DFT results

MgCdZn2O4 [I-4m2], (100) surface, 11.1 Å film by r²SCAN+D3(BJ) (remark: doubtful: it includes the strain energy of another functional's geometry) → surface energy per unit area 0.97 J/m^2
SrTa2O6 [C2/m], (010) surface, 7.7 Å film by MACE-MPA-0+D3(BJ) (machine-learned potential) → surface energy per unit area 1.00 J/m^2
Au3AgCu2 [P4/mmm, No. 123], (101) slab, film thickness 10.9 Å by EAM (force field) → surface energy per unit area 1.31 J/m^2
Sc2Cu2In [P4/mbm], (100) surface, 7.1 Å film by r2SCAN → surface energy per unit area 1.59 J/m^2
RbTlI2 [R-3m, No. 166], (10-10) slab, film thickness 8.7 Å by HSE06 → surface energy per unit area 0.17 J/m^2
W7Ag [Cmmm, No. 65], (100) slab, film thickness 6.3 Å by r2SCAN → surface energy per unit area 3.51 J/m^2
Ga2AlPAs2 [Imm2, No. 44], (010) slab, film thickness 7.9 Å by r2SCAN → surface energy per unit area 0.82 J/m^2
PdAuIn2 [P-3m1, No. 164], (10-10) slab, film thickness 7.3 Å by PBEsol → surface energy per unit area 0.81 J/m^2
Sc2TaNbGe2 [P-4m2, No. 115], (001) slab, film thickness 7.4 Å by HSE06 (remark: doubtful: it includes the strain energy of another functional's geometry) → surface energy per unit area 1.14 J/m^2
HgSb2 [I4_1/amd, No. 141], (110) slab, film thickness 8.2 Å by PBEsol → surface energy per unit area 0.28 J/m^2
CoCu5Al4 [C2/m, No. 12], (010) slab, film thickness 5.9 Å by PBEsol → surface energy per unit area 1.59 J/m^2
TaCo3 [P6_3/mmc, No. 194], (0001) slab, film thickness 8.2 Å by r2SCAN → surface energy per unit area 2.38 J/m^2
ZnGaAsS [R3m, No. 160], (11-20) slab, film thickness 5.9 Å by PET-OMAD-S (machine-learned potential) → surface energy per unit area 0.59 J/m^2
RuPtO4 [P2_1/c, No. 14], (010) slab, film thickness 4.5 Å by MACE-MPA-0 (machine-learned potential) → surface energy per unit area 1.19 J/m^2
MoCu4 [I4/mmm, No. 139], (110) slab, film thickness 7.2 Å by PET-OMat-S (machine-learned potential) → surface energy per unit area 1.77 J/m^2
IrPt3Ni3 [R-3, No. 148], (10-11) slab, film thickness 11.0 Å by PBEsol → surface energy per unit area 2.54 J/m^2
beta-USi2 [P6/mmm, No. 191], (11-20) slab, film thickness 4.0 Å by SevenNet-0 (machine-learned potential) → surface energy per unit area 1.22 J/m^2
CdHg2Zn2Te5 [I-4m2, No. 119], (100) slab, film thickness 4.5 Å by PBEsol → surface energy per unit area 0.21 J/m^2
Ag2PdSnF8 [P-1, No. 2], (110) slab, film thickness 11.2 Å by vdW-DF-cx (remark: doubtful: it includes the strain energy of another functional's geometry) → surface energy per unit area 0.26 J/m^2
CdHgZnSe3 [Cm, No. 8], (010) slab, film thickness 4.2 Å by PET-OMat-S (machine-learned potential) → surface energy per unit area 0.17 J/m^2
MoNi3 [P6_3/mmc, No. 194], (10-10) slab, film thickness 4.3 Å by PBEsol → surface energy per unit area 2.57 J/m^2
Cd3Zn2S5 [C2, No. 5], (100) slab, film thickness 8.9 Å by r²SCAN+D4 (remark: doubtful: it includes the strain energy of another functional's geometry) → surface energy per unit area 1.00 J/m^2
BaRh2Zn [R-3m], (11-20) surface, 6.6 Å film by HSEsol (remark: doubtful: it includes the strain energy of another functional's geometry) → surface energy per unit area 1.15 J/m^2
MoRh4 [I4/m], (110) surface, 12.8 Å film by PBEsol → surface energy per unit area 2.94 J/m^2